Computed values

[r2SCAN] cubic spinel ZnIn2O4 (remark: doubtful: two programs disagree under PBEsol): m_h* (harmonic average over directions) = 1.669 m₀
[GLLB-SC] Zn3CdHg2S6 (space group P1): m_h* (harmonic average over directions) = 0.373 m₀
[PBEsol] SnSiGeO6 (space group P1) (remark: doubtful): m_h* (harmonic average over directions) = 3.988 m₀
[r²SCAN+D4] 3R-GaSe: m_h* (harmonic average over directions) = 0.323 m₀ [measured: GaSe (phase not stated): hole mass = 0.5 m_e (density-of-states, approximate value, p-type, Hall constant)]
[PBEsol] AlGa3As3Sb (space group Pmm2) (remark: doubtful): m_h* (harmonic average over directions) = 0.080 m₀
[vdW-DF-cx] Mg2Cd2HgTe3Se2 (space group C2): m_h* (harmonic average over directions) = 0.251 m₀
[PBE] Ca8Bi3SbO2 (space group Amm2): m_h* (harmonic average over directions) = 0.201 m₀, ΔH_mix relative to Ca4Sb2O (I4/mmm) and Ca4Bi2O (I4/mmm) = -0.019 meV atom⁻¹
[GLLB-SC] Mo4S3Te2Se3 (space group Pm): m_h* (harmonic average over directions) = 1.216 m₀
[rVV10] MnSb2F12 (space group P-1), 2D sheet, 1 ML (remark: doubtful): m_h* (harmonic average over directions) = 3.014 m₀
[LDA] r-BN (space group R3m), sheet, 2 layers: m_h* (harmonic average over directions) = 1.341 m₀
[PBEsol] Li3Cl2I (space group I4/mmm): m_h* (harmonic average over directions) = 0.614 m₀
[PBE] Sn4Se5S3 (space group Cm) (remark: doubtful): m_h* (harmonic average over directions) = 0.653 m₀
[r²SCAN+D3(BJ)] MoSeTe (space group R3m), 2D sheet, 2 ML (remark: doubtful): m_h* (harmonic average over directions) = 1.629 m₀
[PBE] Mg4TeSSe2 (space group I-42m): m_h* (harmonic average over directions) = 0.553 m₀, isotropic shear modulus μ (Hill approximation) = 16.09 GPa, VRH Young's modulus = 42.85 GPa, ΔH_mix relative to Mg2SSe (P-4m2) and Mg2TeSe (P-4m2) = 0.926 meV atom⁻¹, Hill-averaged Poisson ratio = 0.331, v_L (polycrystal) = 4.568 km s⁻¹
[r2SCAN] Li3LaCSe (space group P3m1): m_h* (harmonic average over directions) = 1.230 m₀
[r2SCAN] Cs2SiCl5F (space group I4mm) (remark: doubtful): m_h* (harmonic average over directions) = 2.112 m₀
[PBE+D3(BJ)] Bi3SbSeTe5 (space group Cm), 2D sheet, 3 ML: m_h* (harmonic average over directions) = 0.628 m₀
[PBE] Li2GeSe2S (space group Cc) (remark: doubtful): m_h* (harmonic average over directions) = 1.374 m₀
[optB88-vdW] Cs2PdPt2S4 (space group C2/m): m_h* (harmonic average over directions) = 2.334 m₀, ΔH_mix relative to Cs2Pt3S4 (Fmmm) and Cs2Pd3S4 (Fmmm) = -4.411 meV atom⁻¹
[LDA] Ge2SSe (space group Pmc21), sheet, 1 layer: m_h* (harmonic average over directions) = 0.301 m₀
[PBE+D3] Bi2Sb2Se3Te3 (space group Cm), 2D sheet, 2 ML: m_h* (harmonic average over directions) = 0.304 m₀
[LDA] SnPtS2Se2 (space group C2/m), sheet, 2 layers: m_h* (harmonic average over directions) = 0.346 m₀
[rev-vdW-DF2] SnGeS2 (space group Pmc21), 2D sheet, 4 ML: m_h* (harmonic average over directions) = 0.421 m₀
[optB88-vdW] Bi2Sb2SeSTe4 (space group Cm), 2D sheet, 2 ML: m_h* (harmonic average over directions) = 0.420 m₀
[optB88-vdW] CdI2-type HfS2, 2D sheet, 2 ML: m_h* (harmonic average over directions) = 0.271 m₀
[LDA] Ga4AlAs2PSb2 (space group Cm): m_h* (harmonic average over directions) = 0.102 m₀, ΔH_mix relative to Ga4AlAs3Sb2 (Cm) and Ga4AlP3Sb2 (Cm) = 2.750 meV atom⁻¹
[r²SCAN+rVV10] WMoS4 (space group Pmmn), 2D sheet, 2 ML: m_h* (harmonic average over directions) = 0.991 m₀
[PBE+D3(BJ)] WSSe (space group P-3m1), 2D sheet, 4 ML: m_h* (harmonic average over directions) = 0.642 m₀
[r2SCAN] ZrSnHf2Si2O12 (space group C2) (remark: doubtful): m_h* (harmonic average over directions) = 3.284 m₀
[PBEsol] Au4Br3Cl (space group Imm2): m_h* (harmonic average over directions) = 0.377 m₀, maximum zone-centre phonon frequency ω_max of the modelled cell = 316.2 cm-1, ΔH_mix relative to AuCl (I41/amd) and AuBr (I41/amd) = 0.163 meV atom⁻¹
[PW91] AlGa3B2P6 (space group Pm): m_h* (harmonic average over directions) = 0.254 m₀
[PBEsol] fergusonite YNbO4: m_h* (harmonic average over directions) = 1.792 m₀